Computed values

LDA on r2SCAN+rVV10 geometries run on Rh(110)/P21/c-Hf0.5Zr0.5O2(001)/Rh(110) heterostructure in short circuit, 8 cation planes thick, ordered alloy, clamped to the polar phase's lattice, twofold axis a along the polar phase's long axis, fcc Rh strained to fit the film, abrupt single-domain model (remark: not checked against measurements) finished: relative energy E_rel (reference: same electrode/film/electrode stack with a polar film) = -31 meV per formula unit, two-interface and field contribution to the energy versus the polar capacitor = 0.10 J/m^2
PBEsol on r2SCAN+rVV10 geometries run on Ru(0001)/P21/c-HfO2(001)/Ru(0001) heterostructure in short circuit, 8 cation planes thick, clamped to the polar phase's lattice, twofold axis a along the polar phase's long axis, hcp Ru strained to fit the film, abrupt single-domain model (remark: not checked against measurements; the electrode is strained by up to 6.4%) finished: relative energy E_rel (reference: same electrode/film/electrode stack with a polar film) = -39 meV per formula unit, two-interface and field contribution to the energy versus the polar capacitor = 0.13 J/m^2
PBEsol with a finer k-mesh on r2SCAN+rVV10 geometries run on monoclinic P21/c Hf0.5Zr0.5O2 (001) sandwiched between O-terminated IrO2(100) electrodes under short-circuit conditions, 8 cation planes thick, ordered alloy, clamped to the polar phase's lattice, twofold axis a along the polar phase's long axis, rutile IrO2 strained to fit the film, abrupt single-domain model (remark: not checked against measurements; the reference film became distorted at an interface) finished: relative energy E_rel (reference: same electrode/film/electrode stack with a polar film) = 1 meV per formula unit
RPBE on r2SCAN+rVV10 geometries run on (100) slab of the tetragonal P42/nmc polymorph of HfO2 between short-circuited Rh(110) capacitor plates, 8 cation monolayers, lattice of the polar phase, pc indices, fourfold axis in the plane, pointing along the polar phase's long axis, fcc Rh pseudomorphically strained to the film, abrupt interfaces, one domain (remark: not checked against measurements) finished: relative energy E_rel (reference: same electrode/film/electrode stack with a polar film) = 40 meV per formula unit, two-interface and field contribution to the energy versus the polar capacitor = -0.43 J/m^2